Calculated properties

compound  symmetry  system  theory  remark  result
m-HfO2  -  Sr(Hf)–H(i) center, charge -1, atom: O with 1 H at 0.97 Å, 2 Hf at 2.10 to 2.20 Å, 1 Sr at 2.35 Å and 1 O at 2.54 Å, 1.0 Å from the defect  r2SCAN ΔSCF  such values missed their lab check  O 1s binding energy shift with respect to the corresponding site in the pristine bulk 1.70 eV; O 1s core-level shift with respect to the site-averaged pristine bulk value 1.45 eV; O 1s initial-state CLS vs. the equivalent site in defect-free bulk 0.90 eV; core-hole screening component of the oxygen 1s XPS chemical shift vs. the same crystallographic site in the defect-free crystal 0.80 eV
Si–N bond cleavage by aqueous HF2⁻ in the silicon nitride cluster model SiF3-NHSiH3  -  6 further explicit waters, etchant at 1 mol/L, associative path  ωB97M-V/C-PCM//B3LYP-D4  this method missed its lab check; the change with temperature is unreliable; rough, as its top isn't a saddle; ωB97M-V's Si-N barriers are far below those from measured etch rates  log10 k (Eyring, per bond, k in s⁻¹, 80 °C, 1 M etchant) 5.4
transition state for the gas-phase protolysis reaction IrF6 + CH3SH → Ir(CH3S)F5 + HF  -  quartet path, step 2 of 2  ωB97X-D3(BJ)  -  H–F separation for the bond created by the reaction 0.97 Å; H-F MBO (bond formed on reaction) 0.84
amorphous In-Ga-Zn oxide (In:Ga:Zn = 3:1:2)  -  Ga atom (bonded to 4 O; 3.68 Å from the defect) at an O vacancy (charge 0; the missing O was bonded to 1 In and 2 Zn; nearest metals Zn at 1.7 Å, Zn at 1.8 Å, In at 1.8 Å, In at 3.2 Å and Ga at 3.5 Å)  r2SCAN  not checked against measurements; a learned potential made the glass; with the core hole its sign may differ  ΔE_B(Ga 1s, initial state) with respect to the pristine-film Ga average 0.38 eV; defect-induced initial-state shift in the Ga 1s binding energy of the same atom -0.04 eV
Mg at the coincidence-lattice interface between Rh(111) and Si-terminated 3C-SiC(111)  -  one solute atom per 0.75 nm², matched at 4:3 surface cells, rotated by 30°, SiC strained by 0.7% and 0.7%  r2SCAN  not checked against measurements; an idealized interface, with no sites tried inside the SiC; the conductor would break within itself first; includes a transfer of charge that parted faces wouldn't have  free-surface segregation energy of a solute from a substitutional site in bulk Rh to the SiC fracture surface (negative if bound) -0.06 eV
protonolysis reaction MoBr4 + (CH3)3CNH2 → Mo((CH3)3CNH)Br3 + HBr in the gas phase  -  -  r2SCAN-D4//ωB97X-D3(BJ)  the same calculation in ωB97M-V missed its lab check on transition metals' reaction enthalpies  reaction enthalpy ΔH_r (298 K) 20.0 kJ/mol
fluorinated h-La2O3(0001) with F, rearranged, in which 3.3 O/nm² have each become 2 F  -  1.20 nm² cell  HSE06//r2SCAN+rVV10  a rebuilt layer, which a real surface needn't reach; the slab may be too thin  surface-modification-induced change in vacuum level relative to the electrostatic potential at the slab center 0.41 eV
3C-CSi  -  Cu(Si), 3C polytype, charge -2, spin 1/2, about C1 symmetry, nucleus: Si with 4 C at 1.83 to 1.91 Å, 3.05 Å from the atom with the most spin  HSE06  the isotropic part lacks core polarization  Si-29 contact hyperfine constant 8.46 MHz; ²⁹Si anisotropic HFCC A_aniso (A∥ = A_iso + 2A_aniso) -0.49 MHz
N_O defect near the interface of SiO2 with the polar faces of Al0.25Ga0.75N  -  1.1 Å into the amorphous SiO2 from interface 1, the metal face, (0001), of Al0.25Ga0.75N against SiO2, at a site bonded to 1 Al + 1 Si  HSE06  one site in one model  net magnetic moment (spin only) in charge state +3 0.00 μ_B; closest-neighbor bond length of the N atom, to O, charge state +3 1.207 Å; Q(N) from IAO analysis, charge state +3 -0.10 e
HfS2 (P-3m1) with 1.04% of the S sites occupied by N (3.1×10²⁰ cm⁻³)  -  bulk layered crystal, periodic array of neutral dopants, at the undoped r2SCAN+rVV10 lattice  r2SCAN+rVV10  not checked against measurements  average relative lattice constant change expected on relaxing the supercell -0.208 %; fractional change in the c lattice constant if the supercell were relaxed -0.478 %; lattice strain perpendicular to the c axis upon cell relaxation -0.072 %; dopant-induced linear strain normalized to dopant density -6.69 Å3; calculated bandgap variation arising from impurity-induced lattice strain alone -0.027 eV
amorphous indium zinc oxide with an atomic In:Zn ratio of 1:1  -  O atom (neighbours Zn at 1.94 Å (which has 4 O), Zn at 2.04 Å (4 O), In at 2.17 Å (6 O), In at 2.45 Å (4 O); 3.85 Å from the defect) at an O vacancy (charge 0; the missing O was bonded to 1 In and 2 Zn; nearest metals Zn at 1.7 Å, In at 1.8 Å, Zn at 2.3 Å, Zn at 3.4 Å and Zn at 3.5 Å), 1 eV broadening, energy scale calibrated to ZnO's measured peak  LAK with a full core hole on r2SCAN geometries  not checked against measurements; a learned potential made the glass; the structure isn't a minimum in HSE06  X-ray absorption cross section at the single peak of the oxygen K edge 0.89 Mb
Ru(CO)5 adsorbed on Ru(0001) precovered with 10.1 O per nm²  -  1.59 nm² cell  rev-vdW-DF2  this method missed its lab check on clean surfaces; an adsorbed state may be short-lived; a ligand is bound by another atom than usual; it may split as it lands  ΔE_ads relative to the clean surface (positive = weaker adsorption) 2.40 eV
neutral hydrolysis in water of the Sn–O bond in the Sn silicate cluster model Sn(OH)3–OSi(OH)3  -  3 further explicit waters, in pure water, hydrolysis  r2SCAN-D4/SMD//B3LYP-D4  this method missed its lab check; includes the metal's uptake of water; the metal may hold too few waters; forms with a further bridge, which can be much lower, were left out  Gibbs free energy of the product complex relative to the separated reactants at 25 °C -40.2 kJ/mol
otherwise unpassivated InN(10-10) surface  -  reaction Ga(CH3)3(g) + NH2* → NH(Ga(CH3)2)* + CH4(g) (exchange with a surface group; the two bonds swap partners) at a surface In atom, a neighbouring N bears H, 1.61 nm² cell  HSE06-D3(BJ)//r2SCAN+rVV10  not checked against measurements; a barrierless path may exist; a higher saddle may lie on the way; a lower path may exist; the surface rearranged as it relaxed  activation barrier from the adsorbed state 2.36 eV; transition-state energy relative to the separated reactants 0.25 eV; reverse reaction barrier relative to the adsorbed product state 1.62 eV
gas-phase dissociation GaCl2(hfac)⁺ → GaCl(hfac) + Cl⁺  -  hfac: hexafluoroacetylacetonato  ωB97M-V//ωB97X-D3(BJ)  not checked against measurements  ΔE of dissociation at 0 K 7.26 eV
clean Al(111)  -  ordered monolayer of the sulfonic acid C10H5F17O3S (R-SO3H → RSO3* + ½ H2, R = 1H,1H,2H,2H-perfluorodecyl)  optB88-vdW on rev-vdW-DF2 geometries  this kind of calculation missed its lab check  surface density that minimises the energy per adsorbed molecule (2.42, 2.9 and 3.63 compared) 3.63 molecules/nm²
regular O atom near the interface of SiO2 on Si0.5Ge0.5(001) strained to Si  -  0.5 Å into the amorphous SiO2 from interface 1, total charge +1, reaction: H in a bond of the channel → H on the interface's O  HSE06 + transition-state theory with a kT/h prefactor  one path at one site in one model; not checked against measurements  log10(k_rev/s⁻¹) with zero-point energy correction at 125 °C -1.9; log10(k_rev/s⁻¹) with zero-point energy correction at 400 °C 4.4
Sn/GaN(10-10) (single adatom, bare surface)  -  -  transition-state theory on PBEsol with r2SCAN+rVV10's prefactor  the same calculation in r2SCAN+rVV10 missed its lab check on barriers  hopping rate per path in the second easiest direction at 25 °C 2.7e-12 s⁻¹; hopping rate per path in the second easiest direction at 100 °C 1.8e-07 s⁻¹; hopping rate per path in the second easiest direction at 250 °C 0.058 s⁻¹; hopping rate per path in the second easiest direction at 400 °C 65 s⁻¹
amorphous gallium zinc oxide with an atomic Ga:Zn ratio of 1:1  -  O atom (bonded to 1 Ga and 2 Zn; 3.34 Å from the defect) (the lower in coupling of 2 such) at an O vacancy (charge 0; the missing O was bonded to 1 Ga and 3 Zn; nearest metals Zn at 1.5 Å, Zn at 1.6 Å, Zn at 1.9 Å, Ga at 1.9 Å and Zn at 3.7 Å)  r2SCAN  such values missed their lab check; a learned potential made the glass  ¹⁷O quadrupole coupling constant (C_Q) 5.15 MHz; asymmetry η_Q of the quadrupole coupling tensor 0.53
Re  P63/mmc  Ga on Re's site  PBEsol on r2SCAN geometries  not checked against measurements  Ga defect formation energy (reference: elemental bulk Ga) 0.37 eV
clean Ag(111)  -  Ti atom (in Cl3Ti; bonded to 3 Cl, and to 3 Ag of the surface) of the adsorbed product of the step TiCl4 → TiCl3* + Cl*, coverage 0.87 per nm²  PBEsol ΔSCF on r2SCAN+rVV10 geometries  not checked against measurements; the product may have lower forms; less sure for a transition metal in a compound  XPS chemical shift of Ti 2p3/2 vs. Ti bonded to 4 Cl in TiCl4(g) (adsorbate-free surface work function added) -4.73 eV
the reaction Ir(CH2CHCH2)(CO)3* → Ir(CH2CHCH2)(CO)2* + CO* on Ir(111) precovered with 5.6 CO per nm²  -  1.61 nm² cell  optB88-vdW//rev-vdW-DF2  the same calculation in rev-vdW-DF2 missed its lab check on clean surfaces' barriers; the barrier may be far too high, as the path may not begin at the reactant's lowest pose  E_TS − E(gas-phase reactant) -2.27 eV
tetragonal SrTiO3(001) (TiO2 termination), clean at the outset, after O→Br exchange of 0.8 O per nm² with 2 Br per O removed  -  1.21 nm² cell  r2SCAN+rVV10  from a provisional projection  average Ti-O back-bond ICOHP before surface modification (bonds that stay intact, surface Ti that receives 1 added Br) -4.86 eV; final-state average ICOHP of the unbroken back bonds to O of surface Ti atoms having 1 added Br neighbours -4.90 eV
the aqueous cleavage of the Si-O bond of Si(OH)2-O in the ring Si(OH)2O(SiH2O)3 (a cluster model of SiO2) by water (helped by NH3)  -  3 further explicit waters, etchant at 1 mol/L, associative path  B3LYP-D4/C-PCM  this method missed its lab check  free energy rise between the two structures that determine the ωB97M-V barrier (25 °C) 65.2 kJ/mol
HfO4Si  I41/amd, No. 141  Ag(Hf)  r2SCAN  the spin is unsure; this charge state isn't settled  on-site magnetic moment of Ag in the 0 charge state, integrated over the PAW sphere 0.24 μ_B; on-site magnetic moment of Ag in the -2 charge state, integrated over the PAW sphere 0.59 μ_B
SiO2 on Si(001)  -  O atom (bonded to 2 Si at 1.62 Å with an angle of 132°; 3.2 Å from the defect's centre; 3.0 Å into the amorphous SiO2 from the interface) at a Si dangling bond (backed by three Si, a model of the Pb1 centre) with added CH3 (charge 0; 0.5 Å into the amorphous SiO2 from the interface) in a stack  PBEsol ΔSCF on HSE06 geometries  atoms' shifts narrowly missed their lab check; one small model of the interface  ΔBE(O 1s) vs. the interior mean of defect-free amorphous SiO2 -0.21 eV; initial-state contribution to the O 1s core-level shift relative to the mean line position inside defect-free amorphous SiO2 0.04 eV; core-hole relaxation contribution to the O 1s chemical shift vs. the defect-free a-SiO2 interior average -0.25 eV
GaP  -  H(i), net spin 1 μB at charge 0 and 0 μB at charge -1, in a metastable form at charge -1  HSE06  one charge is never the lowest (negative U)  trap level E_t − E_v (0/−1) 1.62 eV; trap depth E_c − E_t (0/−1) 0.64 eV
silicon oxycarbide (amorphous, 9 at% C, 0 at% H, model formula Si42C10O64)  -  reaction Si-C + H2S → Si-SH + H-C of one molecule with one Si-C bond, at one 1.97 Å bond picked for a low product, with the attacked Si bonded to 3 O and 1 C, and the leaving C to 4 Si at angles of 100°, 110° and 111° to the bond  r2SCAN+rVV10  this method missed its lab check on reaction energies; the glass is a bond-switching model  energy of reaction from the separated gas molecule and glass, negative when energetically favored -2.01 eV
Al2O3 on (0001) GaN  -  O atom (bonded to 2 Al at 1.80 to 1.87 Å and 1 Ga at 1.84 Å; 2.9 Å from the defect's centre; 0.7 Å into the amorphous Al2O3 from the interface at the Ga face (0001) of GaN) at an O vacancy with added 2 H (charge 0; 0.7 Å into the amorphous Al2O3 from the interface at the Ga face (0001) of GaN) in a stack  HSE06 ΔSCF  atoms' shifts narrowly missed their lab check; one small model of the interface; the glass has partly ordered  E_B(O 1s, with defect) − E_B(O 1s, same atom without defect) 0.06 eV
freestanding (111)-oriented nonpolar Pbcn Hf0.5Zr0.5O2 thin film with a thickness of 5 cation layers  -  indexed on a 4.9 × 5.7 × 5.2 Å cell, Hf and Zr in alternate planes, with 2 H2O taken up on each face per 48 Å² cell  r2SCAN on r2SCAN+rVV10 geometries  the same calculation in r2SCAN+rVV10 missed its lab check; it may have no barrier to the lower form; only metastable  surface energy (mean of both faces, relative to the crystal and free H2O at 0 K) 0.24 J/m²
CuAu-type In0.5Ga0.5As  -  Vac(In)–H(i) center, In and Ga in alternate (001) planes (the real alloy is mostly random), charge -1, Cs symmetry, atom: the defect's H, with 1 As as neighbours  r2SCAN  a nearby empty level may soften the modes too much  Einstein wavenumber ν̃_E in the stiffest direction with the remaining atoms held fixed 2154 cm⁻¹; middle principal Einstein frequency of the atom with the rest of the lattice held fixed 575 cm⁻¹; Einstein-oscillator wavenumber ν̃_E for one atom vibrating along its axis of smallest force constant in an otherwise rigid lattice 500 cm⁻¹
gaseous ZnHMe  -  name: hydrido(methyl)zinc  binary-encounter-Bethe (BEB) theory on G0W0 levels//ωB97X-D3(BJ)  not checked against measurements  total electron ionization cross section at 100 eV 6.73 Å²; total electron ionization cross section at 200 eV 5.70 Å²; total electron ionization cross section at 500 eV 3.70 Å²; total electron ionization cross section at 1000 eV 2.38 Å²